| compound | symmetry | theory | result |
|---|---|---|---|
| hexagonal Co3YP2 | P6/mmm | r2SCAN | volume 13 Å³ per atom |
| rhombohedral AlFe3Li4O8 | R-3m | r2SCAN+U | volume 9 Å³ per atom |
| MgPdBr6 | R-3 | r2SCAN+rVV10 | net magnetic moment 0.0 μB per atom |
| cubic IrLaC | P213 | PBE | formation energy -0.2 eV per atom |
| trigonal Ni2BeO5 | P3m1 | r2SCAN+rVV10 | shear modulus 58 GPa; Young's modulus 146 GPa |
| orthorhombic Pb5Rh4 | Fmmm | r2SCAN | calculated band gap 0.0 eV |
| O3-ScNaO2 | R-3m | PBE0 | calculated least direct gap 7.34 eV; density 3.55 g/cm³; energy above competing phases -186 meV/atom |
| orthorhombic Ni5Fe4Ge3 | Imm2 | r2SCAN | volume 12 Å³ per atom |